indium gallium oxide (amorphous, 1 In per 2 Ga), O atom (bonded to 2 In and 1 Ga at 1.83 to 2.22 Å), undefected host, quenched structure no. 3 | r2SCAN (remark: such values missed their lab check; a learned potential made the glass) | quadrupole coupling C_Q of ¹⁷O 5.41 MHz | field-gradient asymmetry η 0.38
indium zinc oxide (amorphous, 5 In per 1 Zn), O atom (bonded to 3 In and 1 Zn; 2.99 Å from the defect) at interstitial H (charge -1; as H on metal; nearest metals In at 1.9 Å, In at 1.9 Å, In at 3.2 Å, In at 3.2 Å and In at 3.5 Å) | HSE06 on r2SCAN geometries (remark: such values missed their lab check; a learned potential made the glass; usually not the lowest form at this charge; includes a lasting rearrangement of the glass) | quadrupole coupling C_Q of ¹⁷O 3.26 MHz
indium gallium oxide (amorphous, 2 In per 1 Ga), O atom (bonded to 3 In and 1 Ga; 3.99 Å from the defect) at an O vacancy (charge 0; the missing O was bonded to 4 In; nearest metals In at 1.8 Å, In at 1.9 Å, In at 2.4 Å, In at 2.5 Å and Ga at 3.5 Å) | r2SCAN (remark: such values missed their lab check; a learned potential made the glass) | quadrupole coupling C_Q of ¹⁷O -2.98 MHz | field-gradient asymmetry η 0.32
indium gallium oxide (amorphous, 1 In per 1 Ga), O atom (bonded to 2 In and 1 Ga; 3.92 Å from the defect) at an O vacancy holding two H (charge +2; as one H on metal and a hydroxyl; the missing O was bonded to 3 Ga; nearest metals Ga at 1.9 Å, Ga at 2.0 Å, Ga at 2.4 Å, In at 3.3 Å and Ga at 3.3 Å) | HSE06 on r2SCAN geometries (remark: such values missed their lab check; a learned potential made the glass) | quadrupole coupling C_Q of ¹⁷O 5.56 MHz
amorphous In-Zn oxide (In:Zn = 2:1), O atom (bonded to 3 In and 1 Zn; 3.81 Å from the defect) at interstitial H (charge +1; as a hydroxyl; nearest metals Zn at 2.4 Å, In at 2.6 Å, In at 2.8 Å, In at 2.9 Å and In at 3.0 Å) | HSE06 on r2SCAN geometries (remark: such values missed their lab check; a learned potential made the glass; the structure isn't a minimum in HSE06; the sign means little, as η is near 1) | quadrupole coupling C_Q of ¹⁷O 2.00 MHz
amorphous phase of In-Ga-Zn-O with 1:4:1 cation stoichiometry, O atom (bonded to 2 Ga and 1 Zn; to 2 Ga and 2 Zn without the defect; 2.93 Å from the defect) at an O vacancy holding two H (charge 0; as two H on metals; the missing O was bonded to 1 In, 1 Ga and 1 Zn; nearest metals Zn at 2.1 Å, Ga at 2.2 Å, In at 2.6 Å, Ga at 2.8 Å and Zn at 3.1 Å) | HSE06 on r2SCAN geometries (remark: such values missed their lab check; a learned potential made the glass) | quadrupole coupling C_Q of ¹⁷O 4.95 MHz
amorphous phase of In-Ga-Zn-O with 3:1:1 cation stoichiometry, O atom (bonded to 1 In, 1 Ga and 1 Zn at 1.85 to 2.21 Å), undefected host, quenched structure no. 7 | r2SCAN (remark: such values missed their lab check; a learned potential made the glass) | quadrupole coupling C_Q of ¹⁷O 5.61 MHz | field-gradient asymmetry η 0.36
amorphous In-Ga-Zn oxide (In:Ga:Zn = 10:1:1), O atom (bonded to 2 In and 2 Zn; 3.86 Å from the defect) at interstitial H (charge -1; as H on metal; nearest metals Zn at 1.8 Å, In at 1.9 Å, In at 2.9 Å, In at 3.3 Å and In at 3.4 Å) | HSE06 on r2SCAN geometries (remark: such values missed their lab check; a learned potential made the glass; the structure isn't a minimum in HSE06; usually not the lowest form at this charge) | quadrupole coupling C_Q of ¹⁷O -2.42 MHz
amorphous phase of In-Ga-Zn-O with 2:3:1 cation stoichiometry, O atom (bonded to 1 In, 1 Ga and 1 Zn; 3.23 Å from the defect) at interstitial H (charge -1; as a hydroxyl; nearest metals Ga at 2.5 Å, In at 2.7 Å, In at 2.8 Å, In at 3.0 Å and Ga at 3.0 Å) | LAK on r2SCAN geometries (remark: such values missed their lab check; a learned potential made the glass; it may ionize in a larger cell; metals trap two of the electrons, and in HSE06 such forms are almost never as stable as charge +1) | quadrupole coupling C_Q of ¹⁷O 3.89 MHz
non-crystalline InGaZnO4 formed by cooling at 3 kelvin per picosecond, O atom (bonded to 2 In and 1 Ga; to 2 In and 2 Ga without the defect; 1.45 Å from the defect) at an O vacancy (charge +2; the missing O was bonded to 2 In and 1 Ga; nearest metals In at 2.0 Å, Ga at 2.1 Å, Ga at 2.5 Å, In at 2.7 Å and Ga at 3.3 Å) | HSE06 on r2SCAN geometries (remark: such values missed their lab check; a learned potential made the glass) | quadrupole coupling C_Q of ¹⁷O 5.10 MHz
indium zinc oxide (amorphous, 1 In per 1 Zn), O atom (of a hydroxyl; neighbours Zn at 2.06 Å (which has 5 O), Zn at 2.14 Å (6 O), In at 2.18 Å (6 O); H at 0.972 Å; 0.97 Å from the defect) at interstitial H (charge +1; as a hydroxyl; nearest metals Zn at 2.5 Å, Zn at 2.5 Å, Zn at 2.5 Å, In at 2.7 Å and In at 2.8 Å) | LAK on r2SCAN geometries (remark: such values missed their lab check; a learned potential made the glass; includes a lasting rearrangement of the glass) | quadrupole coupling C_Q of ¹⁷O -6.68 MHz | field-gradient asymmetry η 0.05
amorphous phase of In-Ga-Zn-O with 2:1:3 cation stoichiometry, O atom (bonded to 1 Ga and 3 Zn; 3.51 Å from the defect) at interstitial H (charge -1; as H on metal; nearest metals Zn at 1.5 Å, Zn at 1.8 Å, Zn at 1.9 Å, Zn at 2.9 Å and Zn at 3.4 Å) | r2SCAN (remark: such values missed their lab check; a learned potential made the glass; usually not the lowest form at this charge; includes a lasting rearrangement of the glass) | quadrupole coupling C_Q of ¹⁷O -2.61 MHz | field-gradient asymmetry η 0.26